1. 4H-CSi, F-on-C substitution paired with a B-on-C substitution (FC–BC), 4H polytype, charge +1, spin 1/2, on the quasi-cubic site of C and the quasi-cubic site of C, about C1 symmetry, nucleus: C with 4 Si at 1.84 to 1.89 Å, 1.84 Å from the atom with the most spin: DD-PBE0 on HSE06 geometries (remark: this charge is never the stable one) carbon-13 contact hyperfine coupling 7.11 MHz, ¹³C anisotropic hyperfine parameter b (A∥ = a + 2b) 3.20 MHz, Voronoi atomic spin population ρ 0.034 electrons
2. C (space group Fd-3m), N interstitial defect (Nᵢ), charge 0, spin 1/2, about C2v symmetry, nucleus: C with 4 C at 1.50 to 1.55 Å, 3.54 Å from the atom with the most spin, mean of 4 alike: PBEsol on HSE06 geometries carbon-13 contact hyperfine coupling 10.4 MHz, ¹³C anisotropic hyperfine parameter b (A∥ = a + 2b) 1.21 MHz, Voronoi atomic spin population ρ 0.009 electrons
3. α-quartz SiO2 (space group P3221), C on Si's site next to a vacancy of O, charge -1, spin 1/2, about C1 symmetry, nucleus: C with 2 O at 1.35 to 1.38 Å and 1 Si at 1.87 Å, part of the defect and with the most spin: PBEsol on HSE06 geometries carbon-13 contact hyperfine coupling 56.8 MHz, ¹³C anisotropic hyperfine parameter b (A∥ = a + 2b) 67.7 MHz, Voronoi atomic spin population ρ 0.634 electrons